Simulation summary

Q: What does v2-sregTM give for Ti4GeBCP (space group P3m1) ((1,1) superlattice)?
A: The computed band gap E_g is 0.0 eV.

Q: What does PBEsol give for Ti2W2Co2CuAg (space group Pm) ((1,1) superlattice)?
A: The computed band gap E_g is 0.0 eV.

Task: estimate the HSE12 result for SrLiP (space group P-6m2).
Answer: computed band gap E_g 1.7 eV

Q: What does HSE06 give for InGaAs2 (space group P3m1) ((1,1) superlattice)?
A: The computed band gap E_g is 0.4 eV.
Measurements on Ga0.5In0.5As (alloy, F-43m) find a band gap of 0.81 eV.